Relaxed structures from a DFT study of cyclo[CH2CH2CH2CHCH2CH2CHCH] adsorbed on Al/Cu-terminated η2-CuAl(001) (axes b < c < a)

They can include metastable forms and reference structures, such as a clean host or a free molecule. Learned potentials proposed many of the starting structures, and made any amorphous part.

A slab (Al60C8Cu55H13), relaxed in rev-vdW-DF2 with the first 80 atoms held:
136
Lattice="11.861 0 0 -5.7262 10.3872 0 0 0 30" pbc="T T F"
Al 3.222 1.439 6
Cu 5.719 1.651 6.026
Al -0.295 3.516 6
Cu 2.202 3.728 6.026
Al 8.048 5.594 6
Cu -1.315 5.806 6.026
Al 4.531 7.671 6
Cu 7.028 7.883 6.026
Al 1.013 9.749 6
Cu 3.511 9.961 6.026
Al 8.217 1.863 6.053
Al 4.699 3.94 6.053
Al 1.182 6.018 6.053
Al -2.335 8.095 6.053
Al 6.008 10.173 6.053
Cu 1.074 1.818 7.314
Cu 9.417 3.895 7.314
Cu 5.9 5.973 7.314
Cu 2.382 8.05 7.314
Cu -1.135 10.128 7.314
Cu 10.333 1.429 7.399
Cu 6.815 3.507 7.399
Cu 3.298 5.584 7.399
Cu -0.219 7.662 7.399
Cu -3.737 9.739 7.399
Al 5.745 1.694 8.638
Al 2.228 3.772 8.638
Al -1.29 5.849 8.638
Al 7.054 7.926 8.638
Al 3.536 10.004 8.638
Al 2.954 0.985 8.86
Al -0.563 3.063 8.86
Al 7.78 5.14 8.86
Al 4.263 7.217 8.86
Al 0.745 9.295 8.86
Al 0.163 0.276 9.083
Al 8.507 2.353 9.083
Al 4.989 4.431 9.083
Al 1.472 6.508 9.083
Al -2.046 8.586 9.083
Cu 7.436 0.541 10.321
Cu 3.919 2.618 10.321
Cu 0.401 4.696 10.321
Cu -3.116 6.773 10.321
Cu 5.227 8.851 10.321
Cu 4.834 0.152 10.406
Cu 1.317 2.229 10.406
Cu -2.201 4.307 10.406
Cu 6.143 6.384 10.406
Cu 2.625 8.462 10.406
Al 9.552 0.107 11.668
Cu 0.189 0.319 11.694
Al 2.686 0.531 11.72
Al 6.035 2.185 11.668
Cu 8.532 2.397 11.694
Al -0.832 2.608 11.72
Al 2.517 4.262 11.668
Cu 5.015 4.474 11.694
Al 7.512 4.686 11.72
Al -1 6.34 11.668
Cu 1.497 6.551 11.694
Al 3.995 6.763 11.72
Al -4.518 8.417 11.668
Cu -2.02 8.629 11.694
Al 0.477 8.841 11.72
Cu 7.404 0.486 12.982
Cu 3.886 2.564 12.982
Cu 0.369 4.641 12.982
Cu -3.148 6.718 12.982
Cu 5.195 8.796 12.982
Cu 4.802 0.097 13.067
Cu 1.284 2.175 13.067
Cu -2.233 4.252 13.067
Cu 6.111 6.33 13.067
Cu 2.593 8.407 13.067
Al 0.214 0.362 14.305
Al 8.557 2.44 14.305
Al 5.04 4.517 14.305
Al 1.523 6.595 14.305
Al -1.995 8.672 14.305
Al 5.783 1.761 14.512
Al 2.273 3.841 14.513
Al -1.232 5.92 14.515
Al 3.588 10.091 14.509
Al 7.057 7.961 14.579
Al 2.976 1.017 14.715
Al -0.537 3.09 14.746
Al 7.818 5.151 14.715
Al 4.252 7.276 14.739
Al 0.764 9.333 14.759
Cu -3.827 9.613 16.001
Cu 7.676 0.944 16.137
Cu 10.308 1.244 16.106
Cu 6.726 3.348 16.06
Cu 0.649 5.116 16.142
Cu 3.215 5.434 16.066
Cu -2.901 7.171 16.052
Cu -0.368 7.548 16.105
Cu 5.498 9.256 16.141
Cu 4.177 3.049 16.172
Al 8.925 3.017 17.11
Al 5.45 5.193 17.114
Al 1.868 7.201 17.113
Cu 3.012 1.087 17.173
Al 5.451 1.192 17.215
Cu -0.484 3.182 17.232
Al 1.933 3.273 17.207
Cu 7.885 5.269 17.185
Cu 4.373 7.367 17.227
Al -1.525 5.469 17.27
Cu 0.776 9.409 17.269
Al 3.294 9.599 17.254
Al 0.514 0.698 17.642
Al 6.965 7.717 17.588
Al -1.884 9.071 17.599
H 3.052 1.054 19.224
C -4.06 7.977 19.439
C -2.639 8.61 19.457
H 5.063 9.135 19.475
C 0.235 0.475 19.648
H 7.965 6.892 19.604
H -0.616 1.187 19.709
H -1.936 7.794 19.723
C 5.81 9.539 20.187
C 2.813 0.743 20.274
C 1.339 1.078 20.538
H 1.265 2.178 20.465
C 6.799 8.419 20.522
C -2.357 9.719 20.488
H -1.257 9.822 20.536
H 6.193 7.537 20.794
H 3.414 1.431 20.897
H 5.239 9.754 21.114
H -4.517 8.685 21.446
H -2.652 9.383 21.503
H 1.116 0.842 21.6

A slab (Al60C8Cu55H13), relaxed in rev-vdW-DF2 with the first 80 atoms held:
136
Lattice="11.861 0 0 -5.7262 10.3872 0 0 0 30" pbc="T T F"
Al 3.222 1.439 6
Cu 5.719 1.651 6.026
Al -0.295 3.516 6
Cu 2.202 3.728 6.026
Al 8.048 5.594 6
Cu -1.315 5.806 6.026
Al 4.531 7.671 6
Cu 7.028 7.883 6.026
Al 1.013 9.749 6
Cu 3.511 9.961 6.026
Al 8.217 1.863 6.053
Al 4.699 3.94 6.053
Al 1.182 6.018 6.053
Al -2.335 8.095 6.053
Al 6.008 10.173 6.053
Cu 1.074 1.818 7.314
Cu 9.417 3.895 7.314
Cu 5.9 5.973 7.314
Cu 2.382 8.05 7.314
Cu -1.135 10.128 7.314
Cu 10.333 1.429 7.399
Cu 6.815 3.507 7.399
Cu 3.298 5.584 7.399
Cu -0.219 7.662 7.399
Cu -3.737 9.739 7.399
Al 5.745 1.694 8.638
Al 2.228 3.772 8.638
Al -1.29 5.849 8.638
Al 7.054 7.926 8.638
Al 3.536 10.004 8.638
Al 2.954 0.985 8.86
Al -0.563 3.063 8.86
Al 7.78 5.14 8.86
Al 4.263 7.217 8.86
Al 0.745 9.295 8.86
Al 0.163 0.276 9.083
Al 8.507 2.353 9.083
Al 4.989 4.431 9.083
Al 1.472 6.508 9.083
Al -2.046 8.586 9.083
Cu 7.436 0.541 10.321
Cu 3.919 2.618 10.321
Cu 0.401 4.696 10.321
Cu -3.116 6.773 10.321
Cu 5.227 8.851 10.321
Cu 4.834 0.152 10.406
Cu 1.317 2.229 10.406
Cu -2.201 4.307 10.406
Cu 6.143 6.384 10.406
Cu 2.625 8.462 10.406
Al 9.552 0.107 11.668
Cu 0.189 0.319 11.694
Al 2.686 0.531 11.72
Al 6.035 2.185 11.668
Cu 8.532 2.397 11.694
Al -0.832 2.608 11.72
Al 2.517 4.262 11.668
Cu 5.015 4.474 11.694
Al 7.512 4.686 11.72
Al -1 6.34 11.668
Cu 1.497 6.551 11.694
Al 3.995 6.763 11.72
Al -4.518 8.417 11.668
Cu -2.02 8.629 11.694
Al 0.477 8.841 11.72
Cu 7.404 0.486 12.982
Cu 3.886 2.564 12.982
Cu 0.369 4.641 12.982
Cu -3.148 6.718 12.982
Cu 5.195 8.796 12.982
Cu 4.802 0.097 13.067
Cu 1.284 2.175 13.067
Cu -2.233 4.252 13.067
Cu 6.111 6.33 13.067
Cu 2.593 8.407 13.067
Al 0.214 0.362 14.305
Al 8.557 2.44 14.305
Al 5.04 4.517 14.305
Al 1.523 6.595 14.305
Al -1.995 8.672 14.305
Al 2.27 3.839 14.532
Al -1.25 5.916 14.537
Al 7.093 7.995 14.537
Al 3.574 10.074 14.533
Al 5.754 1.707 14.612
Al 2.946 1.044 14.737
Al 7.815 5.202 14.749
Al 0.798 9.312 14.729
Al -0.535 3.116 14.759
Al 4.295 7.269 14.757
Cu 6.743 3.389 16.021
Cu 10.254 1.297 16.073
Cu 3.221 5.452 16.07
Cu -0.304 7.529 16.071
Cu -3.811 9.603 16.072
Cu 7.674 0.993 16.16
Cu 4.199 3.046 16.161
Cu 0.668 5.136 16.181
Cu -2.846 7.232 16.198
Cu 5.484 9.297 16.18
Al 0.599 1.002 17.115
Al 8.93 3.079 17.113
Al 5.415 5.144 17.123
Al 1.898 7.239 17.114
Al -1.581 9.373 17.119
Cu 3.061 1.159 17.229
Cu 0.847 9.468 17.213
Cu -0.46 3.224 17.268
Al 2.032 3.395 17.319
Cu 7.877 5.305 17.258
Al -1.509 5.47 17.314
Cu 4.355 7.384 17.266
Al 6.825 7.548 17.312
Al 3.301 9.649 17.316
Al 5.58 1.434 17.636
H 7.132 2.579 19.159
H 5.133 3.978 19.276
C 6.179 2.092 19.45
H 0.698 10.347 19.916
C 5.29 3.178 20.039
H 8.67 1.048 20.126
H 4.276 2.787 20.246
C 6.531 0.942 20.418
H 7.414 5.293 20.694
C 7.963 0.993 20.977
H 9.315 3.91 21.123
C 7.256 4.304 21.14
H 5.807 0.915 21.254
C 5.84 3.856 21.322
C 8.321 3.523 21.375
H 8.174 0.037 21.489
H 5.187 4.706 21.581
C 8.271 2.137 21.966
H 5.77 3.134 22.152
H 9.243 1.923 22.439
H 7.521 2.099 22.776

A slab (Al60C8Cu55H13), relaxed in rev-vdW-DF2 with the first 80 atoms held:
136
Lattice="11.861 0 0 -5.7262 10.3872 0 0 0 30" pbc="T T F"
Al 3.222 1.439 6
Cu 5.719 1.651 6.026
Al -0.295 3.516 6
Cu 2.202 3.728 6.026
Al 8.048 5.594 6
Cu -1.315 5.806 6.026
Al 4.531 7.671 6
Cu 7.028 7.883 6.026
Al 1.013 9.749 6
Cu 3.511 9.961 6.026
Al 8.217 1.863 6.053
Al 4.699 3.94 6.053
Al 1.182 6.018 6.053
Al -2.335 8.095 6.053
Al 6.008 10.173 6.053
Cu 1.074 1.818 7.314
Cu 9.417 3.895 7.314
Cu 5.9 5.973 7.314
Cu 2.382 8.05 7.314
Cu -1.135 10.128 7.314
Cu 10.333 1.429 7.399
Cu 6.815 3.507 7.399
Cu 3.298 5.584 7.399
Cu -0.219 7.662 7.399
Cu -3.737 9.739 7.399
Al 5.745 1.694 8.638
Al 2.228 3.772 8.638
Al -1.29 5.849 8.638
Al 7.054 7.926 8.638
Al 3.536 10.004 8.638
Al 2.954 0.985 8.86
Al -0.563 3.063 8.86
Al 7.78 5.14 8.86
Al 4.263 7.217 8.86
Al 0.745 9.295 8.86
Al 0.163 0.276 9.083
Al 8.507 2.353 9.083
Al 4.989 4.431 9.083
Al 1.472 6.508 9.083
Al -2.046 8.586 9.083
Cu 7.436 0.541 10.321
Cu 3.919 2.618 10.321
Cu 0.401 4.696 10.321
Cu -3.116 6.773 10.321
Cu 5.227 8.851 10.321
Cu 4.834 0.152 10.406
Cu 1.317 2.229 10.406
Cu -2.201 4.307 10.406
Cu 6.143 6.384 10.406
Cu 2.625 8.462 10.406
Al 9.552 0.107 11.668
Cu 0.189 0.319 11.694
Al 2.686 0.531 11.72
Al 6.035 2.185 11.668
Cu 8.532 2.397 11.694
Al -0.832 2.608 11.72
Al 2.517 4.262 11.668
Cu 5.015 4.474 11.694
Al 7.512 4.686 11.72
Al -1 6.34 11.668
Cu 1.497 6.551 11.694
Al 3.995 6.763 11.72
Al -4.518 8.417 11.668
Cu -2.02 8.629 11.694
Al 0.477 8.841 11.72
Cu 7.404 0.486 12.982
Cu 3.886 2.564 12.982
Cu 0.369 4.641 12.982
Cu -3.148 6.718 12.982
Cu 5.195 8.796 12.982
Cu 4.802 0.097 13.067
Cu 1.284 2.175 13.067
Cu -2.233 4.252 13.067
Cu 6.111 6.33 13.067
Cu 2.593 8.407 13.067
Al 0.214 0.362 14.305
Al 8.557 2.44 14.305
Al 5.04 4.517 14.305
Al 1.523 6.595 14.305
Al -1.995 8.672 14.305
Al 5.79 1.759 14.537
Al 2.267 3.841 14.521
Al -1.257 5.919 14.529
Al 7.084 7.934 14.604
Al 3.534 10.052 14.592
Al 2.969 1.038 14.72
Al -0.531 3.1 14.746
Al 4.273 7.233 14.687
Al 0.737 9.356 14.733
Al 7.845 5.169 14.752
Cu 5.462 9.262 16.043
Cu -3.83 9.635 16
Cu 10.294 1.275 16.075
Cu 6.74 3.382 16.058
Cu 3.216 5.43 16.058
Cu -0.301 7.522 16.054
Cu 7.742 0.978 16.215
Cu 4.193 3.069 16.177
Cu 0.661 5.131 16.168
Cu -2.89 7.25 16.222
Al 1.943 7.295 17.045
Al 8.932 3.077 17.097
Al 5.452 5.214 17.098
Cu 4.374 7.386 17.13
Al -1.629 9.297 17.097
Cu 3.07 1.124 17.188
Cu -0.473 3.189 17.241
Al 1.946 3.281 17.234
Cu 0.867 9.462 17.21
Al 5.548 1.314 17.31
Cu 7.861 5.351 17.258
Al -1.521 5.474 17.299
Al 0.471 0.733 17.536
Al 3.5 9.794 17.646
Al 6.861 7.809 17.659
H 1.888 0.111 19.334
H 4.111 7.489 19.251
C -4.931 10.297 19.375
H 10.567 1.795 19.467
C 6.824 8.756 19.491
H 2.491 9.329 19.728
C 3.577 9.567 19.666
H -4.077 8.394 19.918
C 4.266 8.246 20.063
C 5.747 8.221 20.447
C 0.264 0.774 20.538
C 10.688 1.298 20.452
H 8.601 0.955 20.648
H 0.912 1.669 20.579
C 9.515 0.335 20.656
H 5.991 7.165 20.668
H 3.716 7.819 20.927
H 10.58 2.104 21.201
H 5.849 8.743 21.418
H 0.415 0.264 21.51
H 3.849 10.305 21.684

A slab (Al60C8Cu55H13), relaxed in rev-vdW-DF2 with the first 80 atoms held:
136
Lattice="11.861 0 0 -5.7262 10.3872 0 0 0 30" pbc="T T F"
Al 3.222 1.439 6
Cu 5.719 1.651 6.026
Al -0.295 3.516 6
Cu 2.202 3.728 6.026
Al 8.048 5.594 6
Cu -1.315 5.806 6.026
Al 4.531 7.671 6
Cu 7.028 7.883 6.026
Al 1.013 9.749 6
Cu 3.511 9.961 6.026
Al 8.217 1.863 6.053
Al 4.699 3.94 6.053
Al 1.182 6.018 6.053
Al -2.335 8.095 6.053
Al 6.008 10.173 6.053
Cu 1.074 1.818 7.314
Cu 9.417 3.895 7.314
Cu 5.9 5.973 7.314
Cu 2.382 8.05 7.314
Cu -1.135 10.128 7.314
Cu 10.333 1.429 7.399
Cu 6.815 3.507 7.399
Cu 3.298 5.584 7.399
Cu -0.219 7.662 7.399
Cu -3.737 9.739 7.399
Al 5.745 1.694 8.638
Al 2.228 3.772 8.638
Al -1.29 5.849 8.638
Al 7.054 7.926 8.638
Al 3.536 10.004 8.638
Al 2.954 0.985 8.86
Al -0.563 3.063 8.86
Al 7.78 5.14 8.86
Al 4.263 7.217 8.86
Al 0.745 9.295 8.86
Al 0.163 0.276 9.083
Al 8.507 2.353 9.083
Al 4.989 4.431 9.083
Al 1.472 6.508 9.083
Al -2.046 8.586 9.083
Cu 7.436 0.541 10.321
Cu 3.919 2.618 10.321
Cu 0.401 4.696 10.321
Cu -3.116 6.773 10.321
Cu 5.227 8.851 10.321
Cu 4.834 0.152 10.406
Cu 1.317 2.229 10.406
Cu -2.201 4.307 10.406
Cu 6.143 6.384 10.406
Cu 2.625 8.462 10.406
Al 9.552 0.107 11.668
Cu 0.189 0.319 11.694
Al 2.686 0.531 11.72
Al 6.035 2.185 11.668
Cu 8.532 2.397 11.694
Al -0.832 2.608 11.72
Al 2.517 4.262 11.668
Cu 5.015 4.474 11.694
Al 7.512 4.686 11.72
Al -1 6.34 11.668
Cu 1.497 6.551 11.694
Al 3.995 6.763 11.72
Al -4.518 8.417 11.668
Cu -2.02 8.629 11.694
Al 0.477 8.841 11.72
Cu 7.404 0.486 12.982
Cu 3.886 2.564 12.982
Cu 0.369 4.641 12.982
Cu -3.148 6.718 12.982
Cu 5.195 8.796 12.982
Cu 4.802 0.097 13.067
Cu 1.284 2.175 13.067
Cu -2.233 4.252 13.067
Cu 6.111 6.33 13.067
Cu 2.593 8.407 13.067
Al 0.214 0.362 14.305
Al 8.557 2.44 14.305
Al 5.04 4.517 14.305
Al 1.523 6.595 14.305
Al -1.995 8.672 14.305
Al 5.784 1.762 14.537
Al 2.264 3.84 14.535
Al 7.095 7.993 14.533
Al 3.576 10.072 14.536
Al -1.278 5.864 14.609
Al -0.51 3.081 14.729
Al 7.774 5.198 14.736
Al 0.778 9.352 14.749
Al 2.988 1.037 14.756
Al 4.291 7.272 14.758
Cu -0.296 7.538 16.039
Cu 10.249 1.297 16.071
Cu 6.741 3.37 16.073
Cu 3.223 5.451 16.07
Cu -3.815 9.609 16.065
Cu 7.705 1 16.196
Cu 4.176 3.064 16.18
Cu 0.644 5.149 16.162
Cu -2.839 7.202 16.154
Cu 5.495 9.292 16.18
Al 0.59 1.01 17.112
Al 8.976 3.148 17.108
Al 5.429 5.159 17.114
Al 1.897 7.229 17.11
Al -1.629 9.293 17.135
Cu -0.461 3.241 17.212
Cu 7.89 5.318 17.227
Cu 3.045 1.151 17.265
Al 5.514 1.311 17.308
Al 1.994 3.42 17.324
Cu 4.367 7.379 17.266
Al 6.859 7.553 17.32
Cu 0.843 9.457 17.254
Al 3.316 9.625 17.31
Al -1.44 5.611 17.631
H -1.975 8.062 19.108
C -0.979 6.154 19.527
H 0.124 6.24 19.471
C -1.542 7.505 19.983
H 0.315 8.608 19.972
H -0.811 4.066 20.068
H -2.399 4.758 20.412
C -1.315 4.975 20.451
H -2.424 7.354 20.634
C -0.551 8.472 20.649
H -1.034 9.463 20.73
C -0.919 5.17 21.939
C -0.042 8.074 22.05
H 1.271 4.825 22.091
C 0.505 5.609 22.08
C 0.891 6.891 22.085
H 1.962 7.116 22.11
H -1.594 5.918 22.387
H -1.093 4.223 22.474
H 0.475 8.947 22.479
H -0.918 7.888 22.696

A slab (Al60C8Cu55H13), relaxed in rev-vdW-DF2 with the first 80 atoms held:
136
Lattice="11.861 0 0 -5.7262 10.3872 0 0 0 30" pbc="T T F"
Al 3.222 1.439 6
Cu 5.719 1.651 6.026
Al -0.295 3.516 6
Cu 2.202 3.728 6.026
Al 8.048 5.594 6
Cu -1.315 5.806 6.026
Al 4.531 7.671 6
Cu 7.028 7.883 6.026
Al 1.013 9.749 6
Cu 3.511 9.961 6.026
Al 8.217 1.863 6.053
Al 4.699 3.94 6.053
Al 1.182 6.018 6.053
Al -2.335 8.095 6.053
Al 6.008 10.173 6.053
Cu 1.074 1.818 7.314
Cu 9.417 3.895 7.314
Cu 5.9 5.973 7.314
Cu 2.382 8.05 7.314
Cu -1.135 10.128 7.314
Cu 10.333 1.429 7.399
Cu 6.815 3.507 7.399
Cu 3.298 5.584 7.399
Cu -0.219 7.662 7.399
Cu -3.737 9.739 7.399
Al 5.745 1.694 8.638
Al 2.228 3.772 8.638
Al -1.29 5.849 8.638
Al 7.054 7.926 8.638
Al 3.536 10.004 8.638
Al 2.954 0.985 8.86
Al -0.563 3.063 8.86
Al 7.78 5.14 8.86
Al 4.263 7.217 8.86
Al 0.745 9.295 8.86
Al 0.163 0.276 9.083
Al 8.507 2.353 9.083
Al 4.989 4.431 9.083
Al 1.472 6.508 9.083
Al -2.046 8.586 9.083
Cu 7.436 0.541 10.321
Cu 3.919 2.618 10.321
Cu 0.401 4.696 10.321
Cu -3.116 6.773 10.321
Cu 5.227 8.851 10.321
Cu 4.834 0.152 10.406
Cu 1.317 2.229 10.406
Cu -2.201 4.307 10.406
Cu 6.143 6.384 10.406
Cu 2.625 8.462 10.406
Al 9.552 0.107 11.668
Cu 0.189 0.319 11.694
Al 2.686 0.531 11.72
Al 6.035 2.185 11.668
Cu 8.532 2.397 11.694
Al -0.832 2.608 11.72
Al 2.517 4.262 11.668
Cu 5.015 4.474 11.694
Al 7.512 4.686 11.72
Al -1 6.34 11.668
Cu 1.497 6.551 11.694
Al 3.995 6.763 11.72
Al -4.518 8.417 11.668
Cu -2.02 8.629 11.694
Al 0.477 8.841 11.72
Cu 7.404 0.486 12.982
Cu 3.886 2.564 12.982
Cu 0.369 4.641 12.982
Cu -3.148 6.718 12.982
Cu 5.195 8.796 12.982
Cu 4.802 0.097 13.067
Cu 1.284 2.175 13.067
Cu -2.233 4.252 13.067
Cu 6.111 6.33 13.067
Cu 2.593 8.407 13.067
Al 0.214 0.362 14.305
Al 8.557 2.44 14.305
Al 5.04 4.517 14.305
Al 1.523 6.595 14.305
Al -1.995 8.672 14.305
Al 5.78 1.767 14.532
Al -1.24 5.926 14.516
Al 7.088 7.993 14.535
Al 3.576 10.07 14.537
Al 2.239 3.784 14.618
Al 3.006 1.007 14.727
Al -0.572 3.123 14.731
Al 7.817 5.194 14.76
Al 4.291 7.268 14.75
Al 0.777 9.348 14.753
Cu 10.26 1.295 16.071
Cu 6.741 3.374 16.065
Cu 3.214 5.455 16.071
Cu -0.293 7.529 16.067
Cu -3.82 9.605 16.067
Cu 7.693 0.984 16.173
Cu 4.157 3.086 16.188
Cu 0.686 5.127 16.17
Cu -2.854 7.217 16.17
Cu 5.498 9.313 16.193
Al 0.644 1.081 17.091
Al 8.94 3.076 17.115
Al 5.424 5.16 17.099
Al -1.619 9.316 17.113
Cu 3.061 1.161 17.199
Cu -0.451 3.24 17.221
Al 1.88 7.197 17.174
Cu 4.359 7.388 17.248
Al 5.516 1.338 17.312
Cu 7.885 5.303 17.271
Al -1.497 5.473 17.274
Al 6.832 7.55 17.312
Cu 0.836 9.458 17.259
Al 3.301 9.616 17.303
Al 2.077 3.579 17.705
H 4.021 5.301 19.379
H 3.353 2.838 19.562
H -0.264 3.527 19.558
C 2.613 3.658 19.676
H -0.44 6.739 19.694
H 1.811 7.515 19.654
C 3.451 4.835 20.209
C 1.583 6.598 20.218
C 0.308 6.177 20.266
H 1.487 2.012 20.464
C 0.108 3.614 20.601
C 1.554 3.099 20.652
H 4.216 4.444 20.908
C 2.71 5.956 20.964
C -0.19 5.036 21.111
H -0.513 2.92 21.195
H -1.283 5.133 21.213
H 3.453 6.722 21.241
H 1.927 3.187 21.694
H 2.323 5.537 21.908
H 0.224 5.128 22.133
